Computed values

Within LDA, NaMoCl6 (R-3) ([0001] axis strained uniaxially by +3%) is found to have an atomic volume of 22.5 A^3/atom.

HfMo2C2N (P3m1) was studied in r2SCAN, where its formation enthalpy equals -0.53 eV/atom.

Within HSE06, LuTaAs2 (P63/mmc) (remark: without LO-TO splitting) is found to have a highest-frequency Γ mode without LO–TO splitting of 252 1/cm.

Ag2Cu5 (I4/mmm) was studied in PBEsol, where its D(E) averaged from about 0.2 eV below to about 0.2 eV above EF equals 0.296 states/eV per atom.

Within HISS+SOC, SnV2O6 (C2/c) (with the lattice vectors of SnNb2O6) is found to have a computed minimum direct energy gap of 2.016 eV.

Within HSE12s, MoIr5 (Cmmm) is found to have a D(E) averaged from about 0.2 eV below to about 0.2 eV above EF of 0.483 states/eV per atom.

Hf4Zr2TiCrN4 (Imm2) was studied in HISS, where its D(E) averaged from about 0.4 eV below to about 0.4 eV above EF equals 0.327 states/eV per atom, its DOS spin polarization near EF equals 19.05 % and its highest spin moment of any atom equals 3.136 μ_B.

Within PBEsol, Rb2AgNbO4 (I-4) is found to have a computed energy band gap of 2.03 eV.

BaCu2InS4 (I-42m) was studied in TPSS (remark: doubtful: it includes the strain energy of another functional's geometry), where its formation enthalpy equals -0.77 eV/atom.

MoNi (P4/mmm) was studied in RPA@r2SCAN, where its formation enthalpy equals 0.05 eV/atom.

ZrMoGe2Sb2 (P4mm) was studied in PET-MAD-S 1.6 (machine-learned potential), where its C44 equals 87.71 GPa, its Poisson's ratio (Voigt–Reuss–Hill average) equals 0.214, its longitudinal acoustic velocity (polycrystalline average) equals 5.006 km/s, its S-wave velocity of the polycrystalline material equals 3.020 km/s and its θD from the mean sound velocity equals 369.0 K.

Within HSE06, BaCaAg2Sn2 (Imm2) is found to have a formation enthalpy of -0.54 eV/atom.

Within HSEsol+SOC, BaCu2In (R-3m) is found to have an atomic volume of 24.7 A^3/atom.

magnetite (Fe3O4) was studied in r2SCAN, where its lowest optical phonon frequency at Γ (imaginary shown as negative) equals 135.1 1/cm.

Within SevenNet-l3i5 (machine-learned potential), CaLa2HfO6 (R3) is found to have an incompressibility of 104 GPa.

ordered Ga0.4Al0.6Sb (R3m) was studied in HSE06, where its computed minimum direct energy gap equals 1.267 eV.

HfTaPtSe6 (P3m1) was studied in HSE06, where its computed energy band gap equals 0.00 eV.

LaZnSi (I-4m2) was studied in r2SCAN, where its atomic volume equals 22.4 A^3/atom.

Within r2SCAN, BaSrCu3O5 (Amm2) is found to have a D(E) averaged from about 0.2 eV below to about 0.2 eV above EF of 0.321 states/eV per atom.

LiCuGa2Se4 (I-42m) was studied in sX-LDA, where its atomic volume equals 21.6 A^3/atom.

Within r2SCAN, LaAgPt2In2 (Cccm) is found to have a D(E) averaged from about 0.4 eV below to about 0.4 eV above EF of 0.586 states/eV per atom.

Within PBEsol, Rh2CdIn3 (Fmmm) is found to have a D(E) averaged from about 0.2 eV below to about 0.2 eV above EF of 0.477 states/eV per atom.

LaSc2NO2 (P-3m1) was studied in PBEsol, where its ρ0λ within the basal plane equals 16.63 10⁻¹⁶ Ω m², its ρλ figure of merit for c-axis transport equals 25.71 10⁻¹⁶ Ω m², its Poisson's ratio (Voigt–Reuss–Hill average) equals 0.222, its longitudinal acoustic velocity (polycrystalline average) equals 7.466 km/s, its S-wave velocity of the polycrystalline material equals 4.466 km/s and its θD from the mean sound velocity equals 633.1 K.

TiMo2TaSi4 (Pmm2) ([010] axis strained uniaxially by -3%) was studied in r2SCAN, where its distance from Si to its farthest first-shell neighbor equals 3.160 Å and its mean transverse normal strain equals 1.437 %.